Calculated properties

## amorphous In-Ga-Zn oxide (In:Ga:Zn = 1:2:1), O atom (bonded to 2 Ga and 2 Zn at 1.83 to 2.36 Å), defect-free, quenched sample 7
r2SCAN with semicore states results
remark: such values missed their lab check; a learned potential made the glass; the sign means little, as η is near 1
oxygen-17 quadrupolar coupling C_Q: 3.62 MHz

## amorphous In-Ga-Zn oxide (In:Ga:Zn = 1:3:6), O atom (bonded to 3 Zn; to 1 Ga and 3 Zn without the defect; 2.45 Å from the defect) at interstitial H (charge -1; as a hydroxyl; nearest metals Zn at 2.2 Å, Zn at 2.4 Å, Ga at 2.4 Å, Zn at 2.7 Å and Zn at 2.8 Å)
LAK on r2SCAN geometries results
remark: such values missed their lab check; a learned potential made the glass; metals trap two of the electrons, and in HSE06 such forms are almost never as stable as charge +1; includes a lasting rearrangement of the glass
oxygen-17 quadrupolar coupling C_Q: 4.44 MHz

## amorphous phase of In-Ga-Zn-O with 10:1:1 cation stoichiometry, O atom (bonded to 4 In at 2.11 to 2.48 Å), quenched sample no. 7, free of defects
r2SCAN with semicore states results
remark: such values missed their lab check; a learned potential made the glass
oxygen-17 quadrupolar coupling C_Q: 1.97 MHz

## amorphous GaZnO_x (Ga/Zn = 1/1), O atom (bonded to 3 Ga at 1.86 to 1.90 Å), quenched sample no. 6, free of defects
r2SCAN with semicore states results
remark: such values missed their lab check; a learned potential made the glass
oxygen-17 quadrupolar coupling C_Q: 5.75 MHz

## amorphous phase of In-Ga-Zn-O with 1:1:4 cation stoichiometry, O atom (bonded to 2 In and 2 Zn; 3.79 Å from the defect) at interstitial H (charge -1; as a hydroxyl; nearest metals Ga at 2.5 Å, Zn at 2.6 Å, Zn at 2.6 Å, Zn at 2.9 Å and Ga at 2.9 Å)
HSE06 on r2SCAN geometries results
remark: such values missed their lab check; a learned potential made the glass; it may ionize in a larger cell; metals trap two of the electrons, and in HSE06 such forms are almost never as stable as charge +1
oxygen-17 quadrupolar coupling C_Q: -2.34 MHz

## amorphous In-Ga-Zn oxide (In:Ga:Zn = 3:2:1), O atom (bonded to 2 Ga and 1 Zn at 1.86 to 1.90 Å), defect-free, quenched sample 8
r2SCAN with semicore states results
remark: such values missed their lab check; a learned potential made the glass
oxygen-17 quadrupolar coupling C_Q: 6.38 MHz

## amorphous In₂O₃, O atom (bonded to 4 In; to 3 In without the defect; 2.37 Å from the defect) at interstitial H (charge -1; as H on metal; nearest metals In at 1.8 Å, In at 2.0 Å, In at 2.9 Å, In at 3.1 Å and In at 3.1 Å)
DFT (r2SCAN) results
remark: such values missed their lab check; a learned potential made the glass; usually not the lowest form at this charge; includes a lasting rearrangement of the glass
oxygen-17 quadrupolar coupling C_Q: 3.62 MHz
η (EFG): 0.53

## amorphous Ga-Zn oxide (Ga:Zn = 5:1), O atom (neighbours Ga at 1.87 Å (which has 4 O), Ga at 1.92 Å (4 O), Ga at 1.92 Å (4 O); 2.08 Å from the defect) at an O vacancy (charge +2; the missing O was bonded to 4 Ga; nearest metals Ga at 2.0 Å, Ga at 2.1 Å, Ga at 2.3 Å, Ga at 2.4 Å and Ga at 3.6 Å)
HSE06 on r2SCAN geometries results
remark: such values missed their lab check; a learned potential made the glass
oxygen-17 quadrupolar coupling C_Q: 7.61 MHz
η (EFG): 0.16

## amorphous InGaO_x (In/Ga = 1/2), O atom (bonded to 3 Ga; 3.21 Å from the defect) at an O vacancy (charge +2; the missing O was bonded to 1 In and 2 Ga; nearest metals Ga at 2.4 Å, In at 2.5 Å, Ga at 2.5 Å, In at 3.1 Å and Ga at 3.6 Å)
DFT (r2SCAN) results
remark: such values missed their lab check; a learned potential made the glass; includes a lasting rearrangement of the glass
oxygen-17 quadrupolar coupling C_Q: 5.14 MHz
η (EFG): 0.89

## amorphous GaZnO_x (Ga/Zn = 1/5), O atom (bonded to 1 Ga and 3 Zn at 1.85 to 2.24 Å), quenched sample no. 3, free of defects
r2SCAN with semicore states results
remark: such values missed their lab check; a learned potential made the glass
oxygen-17 quadrupolar coupling C_Q: 3.46 MHz

## amorphous GaZnO_x (Ga/Zn = 1/2), O atom (bonded to 2 Ga and 1 Zn; 3.92 Å from the defect) at interstitial H (charge +1; as a hydroxyl; nearest metals Ga at 2.5 Å, Zn at 2.6 Å, Zn at 2.7 Å, Ga at 2.8 Å and Zn at 3.0 Å)
LAK on r2SCAN geometries results
remark: such values missed their lab check; a learned potential made the glass; includes a lasting rearrangement of the glass; the sign means little, as η is near 1
oxygen-17 quadrupolar coupling C_Q: 4.34 MHz

## amorphous In-Ga-Zn oxide (In:Ga:Zn = 4:1:1), O atom (bonded to 2 In and 2 Zn; 3.90 Å from the defect) at an O vacancy holding one H (charge -1; as H on metal; the missing O was bonded to 1 In and 2 Ga; nearest metals Ga at 1.6 Å, In at 1.7 Å, Ga at 2.1 Å, In at 3.5 Å and In at 3.6 Å)
LAK on r2SCAN geometries results
remark: such values missed their lab check; a learned potential made the glass; it may ionize in a larger cell; metals trap two of the electrons, and in HSE06 such forms are almost never as stable as charge +1; the sign means little, as η is near 1
oxygen-17 quadrupolar coupling C_Q: -1.20 MHz

## amorphous InZnO_x (In/Zn = 2/1), O atom (bonded to 4 In; 3.63 Å from the defect) at an O vacancy with one H 3.8 Å away (charge -1; as H on metal; the missing O was bonded to 3 In and 1 Zn; the metals nearest to the vacant site are Zn at 1.8 Å, In at 1.8 Å, In at 2.2 Å, Zn at 2.9 Å and In at 3.2 Å)
HSE06 on r2SCAN geometries results
remark: such values missed their lab check; a learned potential made the glass; it may ionize in a larger cell; metals trap two of the electrons, and in HSE06 such forms are almost never as stable as charge +1
oxygen-17 quadrupolar coupling C_Q: -1.27 MHz

## amorphous phase of In-Ga-Zn-O with 2:1:3 cation stoichiometry, O atom (bonded to 1 In, 1 Ga and 2 Zn at 1.89 to 2.20 Å), quenched sample no. 5, free of defects
LAK on r2SCAN geometries results
remark: such values missed their lab check; a learned potential made the glass
oxygen-17 quadrupolar coupling C_Q: 3.17 MHz

## amorphous Ga-Zn oxide (Ga:Zn = 2:1), O atom (bonded to 2 Ga and 1 Zn; 3.65 Å from the defect) at interstitial H (charge -1; as H on metal; nearest metals Zn at 1.6 Å, Zn at 1.7 Å, Zn at 2.8 Å, Ga at 3.0 Å and Zn at 3.1 Å)
DFT (r2SCAN) results
remark: such values missed their lab check; a learned potential made the glass; usually not the lowest form at this charge
oxygen-17 quadrupolar coupling C_Q: 5.86 MHz
η (EFG): 0.18

## amorphous In-Ga oxide (In:Ga = 1:5), O atom (bonded to 1 In and 2 Ga; 3.10 Å from the defect) at an O vacancy (charge +2; the missing O was bonded to 1 In and 2 Ga; nearest metals Ga at 1.7 Å, Ga at 2.3 Å, In at 2.5 Å, Ga at 3.0 Å and Ga at 3.2 Å)
HSE06 on r2SCAN geometries results
remark: such values missed their lab check; a learned potential made the glass; the sign means little, as η is near 1
oxygen-17 quadrupolar coupling C_Q: 4.40 MHz